Calculated properties

With r²SCAN, we obtain for MoPtRh6 (P4/mmm) a width of the energy range where the principal components of Re ε differ in sign of 0.00 eV and an average interband ε₂ between 800 and 2500 nm of 85. Calculations on Ga2Y6Zn (Immm) with r²SCAN yield a width of the energy range where the principal components of Re ε differ in sign of 0.00 eV and an average interband ε₂ between 800 and 2500 nm of 35. With r²SCAN, we obtain for Ir3Th7 (P63mc) a width of the energy range where the principal components of Re ε differ in sign of 0.00 eV and an average interband ε₂ between 800 and 2500 nm of 78. With r²SCAN, we obtain for MgAgSn2 (P4/mmm) a width of the energy range where the principal components of Re ε differ in sign of 0.00 eV and an average interband ε₂ between 800 and 2500 nm of 44. Calculations on Co3FeSi4Y2 (P-4m2) with r²SCAN yield a width of the energy range where the principal components of Re ε differ in sign of 0.00 eV and an average interband ε₂ between 800 and 2500 nm of 27. With r²SCAN, we obtain for AuMg4Sn2 (Cmmm) a width of the energy range where the principal components of Re ε differ in sign of 0.00 eV and an average interband ε₂ between 800 and 2500 nm of 50. With r²SCAN, we obtain for HfTi2TaN4 (P2/m) a width of the energy range where the principal components of Re ε differ in sign of 0.00 eV and an average interband ε₂ between 800 and 2500 nm of 14. Calculations on Ba3Cu3Ga8 (Immm) with r²SCAN yield a width of the energy range where the principal components of Re ε differ in sign of 0.00 eV and an average interband ε₂ between 800 and 2500 nm of 34. Calculations on Cu7Sc2 (R-3m) with r²SCAN yield a width of the energy range where the principal components of Re ε differ in sign of 0.00 eV and an average interband ε₂ between 800 and 2500 nm of 37. Calculations on ordered YTe0.25Se0.75 (P63/mmc) with r²SCAN+rVV10 yield a width of the energy range where the principal components of Re ε differ in sign of 0.00 eV and an average interband ε₂ between 800 and 2500 nm of 35. With r²SCAN, we obtain for AgAu4Mg5 (P4/mmm) a width of the energy range where the principal components of Re ε differ in sign of 0.00 eV and an average interband ε₂ between 800 and 2500 nm of 24. Calculations on MgRh3Zr2 (P4/mmm) with r²SCAN yield a width of the energy range where the principal components of Re ε differ in sign of 0.00 eV and an average interband ε₂ between 800 and 2500 nm of 34. With r²SCAN, we obtain for CN3O2Zr6 (C2/m) a width of the energy range where the principal components of Re ε differ in sign of 0.00 eV and an average interband ε₂ between 800 and 2500 nm of 52. Calculations on Ag2CuIn2 (C2/c) with r²SCAN yield a width of the energy range where the principal components of Re ε differ in sign of 0.00 eV and an average interband ε₂ between 800 and 2500 nm of 65. Calculations on CaRh2Zn9 (I41/amd) with r²SCAN yield a width of the energy range where the principal components of Re ε differ in sign of 0.00 eV and an average interband ε₂ between 800 and 2500 nm of 56. With r²SCAN, we obtain for Cu5Zn2 (C2/c) a width of the energy range where the principal components of Re ε differ in sign of 0.00 eV and an average interband ε₂ between 800 and 2500 nm of 25. Calculations on CPtV2 (R-3m) with r²SCAN yield a width of the energy range where the principal components of Re ε differ in sign of 0.00 eV and an average interband ε₂ between 800 and 2500 nm of 42. Calculations on Mg2Ga6Al (Amm2) with r²SCAN yield a width of the energy range where the principal components of Re ε differ in sign of 0.00 eV and an average interband ε₂ between 800 and 2500 nm of 136. Calculations on N2PtTi3 (P63/mmc) with r²SCAN yield a width of the energy range where the principal components of Re ε differ in sign of 0.00 eV and an average interband ε₂ between 800 and 2500 nm of 51. Calculations on AgAu3Mg5 (P63/mcm) with r²SCAN yield a width of the energy range where the principal components of Re ε differ in sign of 0.00 eV and an average interband ε₂ between 800 and 2500 nm of 53. With r²SCAN, we obtain for Sr2Au3In4Sn (P-4m2) a width of the energy range where the principal components of Re ε differ in sign of 0.00 eV and an average interband ε₂ between 800 and 2500 nm of 36. Calculations on Ba3BiSn8 (P3m1) with r²SCAN yield a width of the energy range where the principal components of Re ε differ in sign of 0.00 eV and an average interband ε₂ between 800 and 2500 nm of 52. With r²SCAN, we obtain for C2GeSTa4 (P-6m2) a width of the energy range where the principal components of Re ε differ in sign of 0.00 eV and an average interband ε₂ between 800 and 2500 nm of 40. Calculations on N4OTi5 (Immm) with r²SCAN yield a width of the energy range where the principal components of Re ε differ in sign of 0.00 eV and an average interband ε₂ between 800 and 2500 nm of 14.